{"compound": "Ti5Pd", "space_group": "Cmmm", "system": "(100) surface, 6.6 Å film", "method": "PBEsol", "mean density of states in a window of roughly ±0.2 eV centred on EF [states/eV per atom]": 1.714}